Computed values

| Formula | Case | Theory | Remark | Result |
|---|---|---|---|---|
| a-SiO2 with an OH site density of 4.1 sites/nm² | reaction O-[C5H15N2Si]* + Ru(EtCp)2 → O-Ru(EtCp)* + [C5H15N2Si]EtCp (Ru(EtCp)2 = bis(ethylcyclopentadienyl)ruthenium) at a full inhibitor layer of tris(dimethylamino)(methyl)silane (bound by SiMe(NMe2)3 + H* → SiC5H15N2* + C2H7N; 1.4 per nm²), 1.45 nm² cell, gas at 10 Pa | transition-state theory on ωB97M-V//r2SCAN+rVV10 | not checked against measurements; from a constrained structure, not a true saddle; one patch of a glass that a learned potential made; the final products' energy is unknown; the slab has a lower form; with estimated vibrations | log10 of the net rate per site in s⁻¹ at 150 °C, ignoring competing reactions -52.7; log10 of the net rate per site in s⁻¹ at 250 °C, ignoring competing reactions -43.2; log10 of the net rate per site in s⁻¹ at 350 °C, ignoring competing reactions -36.8 |
| a-Si3N4 slab terminated by NH2 (4.3 nm⁻²) and NH (4.3 nm⁻²) | reaction N-H* + BCl3 → N-BCl2* + HCl, 1.16 nm² cell, gas at 10 Pa | transition-state theory on rev-vdW-DF2//r2SCAN+rVV10 | this method missed its lab check on sticking probabilities; includes a surface proton's move; its edge-sharing tetrahedra may be unusually reactive; one patch of a glass that a learned potential made; the adsorbed by-product has given its proton to another atom; the slab has a lower form | log10 of the net rate per site in s⁻¹ at 150 °C, ignoring competing reactions 3.8; log10 of the net rate per site in s⁻¹ at 250 °C, ignoring competing reactions 4.3; log10 of the net rate per site in s⁻¹ at 350 °C, ignoring competing reactions 4.3; log10 of the net rate per site in s⁻¹ at 450 °C, ignoring competing reactions 4.3 |
| clean W(110) | reaction [S]* + Hf(OtBu)4 → OtBu* + [S]Hf(OtBu)3* (Hf(OtBu)4 = tetrakis(tert-butoxo)hafnium) at a full inhibitor layer of butanethiol (bound by BuSH → C4H9* + S* + ½ H2; 2.7 per nm²), 1.48 nm² cell, gas at 10 Pa | transition-state theory on optB88-vdW//r2SCAN+rVV10 | not checked against measurements; the product can fall back, so it assumes a further step that takes 1 s; with estimated vibrations | log10 of the net rate per site in s⁻¹ at 150 °C, ignoring competing reactions -29.6; log10 of the net rate per site in s⁻¹ at 250 °C, ignoring competing reactions -28.1; log10 of the net rate per site in s⁻¹ at 350 °C, ignoring competing reactions -27.1 |
| a-HfO2 with an OH site density of 6.7 sites/nm² | reaction O-H* + Ru(tmm)(CO)3 → O-Ru(CO)3(tmm·H)* (Ru(tmm)(CO)3 = tricarbonyl(trimethylenemethane)ruthenium) at a full inhibitor layer of acetic acid (bound by AcOH + OH* → C2H3O2* + H2O; 6.7 per nm²), less one molecule per cell,, 1.19 nm² cell, gas at 10 Pa | transition-state theory on HSE06-D3(BJ)//r2SCAN+rVV10 | not checked against measurements; a surface atom is drawn up, over an unknown barrier; an unconfirmed saddle; one patch of a glass that a learned potential made; the product can fall back, so it assumes a further step that takes 1 s; with estimated vibrations | log10 of the net rate per site in s⁻¹ at 150 °C, ignoring competing reactions -24.4; log10 of the net rate per site in s⁻¹ at 250 °C, ignoring competing reactions -22.5; log10 of the net rate per site in s⁻¹ at 350 °C, ignoring competing reactions -21.2 |
| clean Ru(0001) | reaction HfCp(OMe)3 → C8H13HfO3* + H* (by C-H scission; HfCp(OMe)3 = (cyclopentadienyl)trimethoxohafnium) at a full inhibitor layer of acetylacetone (enol) (bound by Hacac → C5H7O2* + ½ H2; 2.5 per nm²), 1.57 nm² cell, gas at 10 Pa | transition-state theory on optB88-vdW//r2SCAN+rVV10 | not checked against measurements; assumes that the H is carried off; the inhibitors move aside, over an unknown barrier; with estimated vibrations | log10 of the net rate per site in s⁻¹ at 150 °C, ignoring competing reactions -7.9; log10 of the net rate per site in s⁻¹ at 250 °C, ignoring competing reactions -7.6; log10 of the net rate per site in s⁻¹ at 350 °C, ignoring competing reactions -7.3 |
| a-Al2O3 with an OH site density of 7.2 sites/nm² | reaction O-H* + GaMe3 → O-GaMe2* + CH4 (GaMe3 = trimethylgallium) at a full inhibitor layer of aniline (bound by aniline + OH* → C6H6N* + H2O; 4.5 per nm²), 1.11 nm² cell, gas at 10 Pa | transition-state theory on rev-vdW-DF2//r2SCAN+rVV10 | not checked against measurements; one patch of a glass that a learned potential made; the slab has a lower form; with estimated vibrations | log10 of the net rate per site in s⁻¹ at 150 °C, ignoring competing reactions -17.8; log10 of the net rate per site in s⁻¹ at 250 °C, ignoring competing reactions -15.1; log10 of the net rate per site in s⁻¹ at 350 °C, ignoring competing reactions -13.2 |